First-principles data

Pt₆Sr₂GeAs (C2/m); r²SCAN; NN Pt–As separation: 2.48 Å; NN Pt–Ge separation: 2.48 Å; NN Sr–Pt separation: 3.11 Å
Pt₅Sc₆Ge (P2/m); r²SCAN; D(EF) with spin-orbit interaction: 0.48 per eV per atom
Ag₂Ba₂S₃ (C2/m); r²SCAN+rVV10; hole effective mass at 4° from the a* axis: 0.49 m_0; hole effective mass along the b axis: 0.94 m_0; hole effective mass at 4 degrees from the crystallographic c direction: 2.7 m_0
SnAcH (Cmcm); r²SCAN; average atomic basin volume of actinium from Bader analysis: 26.4 Å³; average atomic basin volume of tin from Bader analysis: 34.3 Å³; average atomic basin volume of hydrogen from Bader analysis: 9.8 Å³
In₄KBr₅ (I4/m); r²SCAN+rVV10 shifted to the HSE06 gap; calculated absorption edge offset above Eg: 0.01 eV; E_onset (direct absorption, α = 10/μm): 2.84 eV; direct absorption coefficient at 589 nm: 0.00 per μm; ideal solar cell efficiency η (thickness L = 0.5 μm, direct absorption): 18.0 %
InPd₁₄Zr (P4/mmm); r²SCAN; electric field gradient Vzz at Zr: -2.27 ×10²¹ V/m²; ηQ(Zr): 0.00; abs(CQ) for Zr: 9.65 MHz; position of the highest-frequency peak in the zirconium NQR spectrum: 2.89 MHz; electric field gradient Vzz at In: -0.85 ×10²¹ V/m²; ηQ(In): 0.00
TiCs₂Ge₃O₉ (P6₃/m); r²SCAN shifted to the HSE06 gap; E_onset (direct absorption, α = 1/μm): 5.17 eV; calculated absorption edge offset above Eg: 0.24 eV; E_onset (direct absorption, α = 10/μm): 5.41 eV; direct absorption coefficient at 589 nm: 0.00 per μm; ideal solar cell efficiency η (thickness L = 0.5 μm, direct absorption): 0.0 %
InNiTlBr₆ (P312); r²SCAN+U+rVV10; average atomic basin volume of thallium from Bader analysis: 32.9 Å³; average atomic basin volume of nickel from Bader analysis: 11.3 Å³; average atomic basin volume of indium from Bader analysis: 15.2 Å³; average atomic basin volume of bromine from Bader analysis: 36.4 Å³